Simulation summary

Formula	Space group	System	Functional	Result	experimental value
ScGaAl2N4	P-42m, no. 111	-	GGA-PBEsol	crystal density 4.017 g/cc; mean distance to the closest neighbouring atom 1.938 Å; length of lattice vector a 4.511 Å; lattice constant c 4.563 Å; ⟨d_NN⟩ (Sc site, 4-fold coordination) 2.052 Å	-
ordered Sn0.875Ge0.125	P-43m, no. 215	+0.75% biaxial strain parallel to (110)	GGA-PBE	crystal density 5.289 g/cc; mean distance to the closest neighbouring atom 2.797 Å; shortest Sn–neighbor distance in the first coordination shell 2.747 Å; d_max from Sn to its first coordination shell 2.882 Å; lattice strain perpendicular to the (110) planes -0.493 %	-
Li2CdGeSe4	I-42m, no. 121	-	GGA-PBE	crystal density 4.240 g/cc; mean distance to the closest neighbouring atom 2.472 Å; length of lattice vector a 5.869 Å; lattice constant c 11.71 Å; ⟨d_NN⟩ (Li site, 4-fold coordination) 2.536 Å	Li2CdGeSe4 (orthorhombic): density 4.357 g/cm³ (X-ray density)
ordered W0.5Mo0.5O2	P-421m, no. 113	-	GGA-PBE	crystal density 8.390 g/cc; mean distance to the closest neighbouring atom 1.996 Å; length of lattice vector a 4.957 Å; lattice constant c 5.539 Å; ⟨d_NN⟩ (Mo site, 6-fold coordination) 2.064 Å	-